Simulation summary

crystal; symmetry; system; theory; remark; result
Sr-Pt-Au-In compound SrPtAuIn₂; P4/nmm, No. 129; -; r²SCAN; -; total DOS at the Fermi energy calculated with SOC 0.47 per eV per atom
TlLu(CO₃)₂; C2/c, No. 15; -; r²SCAN; -; "K/μ 2.06; compressional wave velocity 3.70 km/s; transverse speed of sound 2.01 km/s; v_m 2.24 km/s; θ_D 277 K; amorphous limit of the lattice thermal conductivity 0.74 W/m·K"
barium strontium fluoride BaSr₂F₇; C2/m, No. 12; -; r²SCAN; -; "m_h at 20° to [100] 4.4 mₑ; hole effective mass at 10° from [101] 15 mₑ; effective hole mass parallel to b 19 mₑ"
rubidium beryllium fluoride Rb₃Be₂F₈; R3̄m, No. 166; -; r²SCAN; -; "lightness (L*) 23; CIE a* 0.00; CIELAB b* (+ yellow, − blue) 15; chroma (C*_ab) 15"
iridium silicide IrSi₂; Cmce, No. 64; Ir-193 Moessbauer spectrometry; r²SCAN; -; Ir isomer shift relative to Ir metal 0.80 mm/s
VRu2Be; P4/mmm; -; r²SCAN; -; g(E_F) 0.49 per eV per atom
Ti2IrZn5; Pbam; -; r²SCAN; -; "Ti–Ir nearest-neighbor distance 2.59 angstrom; Zn–Zn nearest-neighbor distance 2.64 angstrom"
Ba4CdIn; P4/mmm; -; r²SCAN; -; "ħω_p 2.62 eV; Fermi-surface rms average of v_F 4.47 ×10⁵ m/s; figure of merit ρ_0λ 33.6 ×10⁻¹⁶ Ω m²; smallest principal plasma frequency 1.26 eV; ω_p,max 3.08 eV; product of resistivity and electron mean free path along the most favourable axis 24.7 ×10⁻¹⁶ Ω m²"
Hf-Ga compound Hf₃Ga; Pm3̄m, No. 221; -; r²SCAN; -; "Re ε_r at 633 nm wavelength -1.9; imaginary permittivity ε″ at 633 nm 33"
Ti5RuIr4; P4/mmm; -; r²SCAN; elastically unstable; mass per unit volume 12.4 g cm⁻³
C₂₆H₃₂Cd₂N₆O₁₂; P1̄, No. 2; -; r²SCAN+rVV10; -; "rate of change of the band gap with pressure -87.4 meV/GPa; calculated V(dE_g/dV) 1.38 eV; calculated logarithmic volume derivative of the minimum direct bandgap 1.45 eV; bulk modulus B 15.8 GPa"
platinum niobium selenide PtNb₈Se₂₀; C2/m, No. 12; -; r²SCAN+rVV10; -; "Pt 5d electron count per atom (filled states) 8.7; occupied Pt 5d band center relative to the Fermi level -3.29 eV; Nb 4d electron count per atom (filled states) 4.1; Se 4p electron count per atom (filled states) 4.3; occupied Se 4p band center relative to the Fermi level -3.35 eV"